Calculated properties

orthorhombic Nb13W3 (space group Amm2) by DFT (r2SCAN) => 4d orbital population per Nb atom (occupied states) 4.2, Nb 4d-band center vs. E_F (occupied states) -1.74 eV, 5d orbital population per W atom (occupied states) 4.9, W 5d-band center vs. E_F (occupied states) -2.03 eV
monoclinic C18H15ClO4 (space group P21) by r2SCAN+rVV10 => 3p orbital population per Cl atom (occupied states) 5.1, normalized first moment of the occupied Cl 3p projected density of states about the VBM -3.36 eV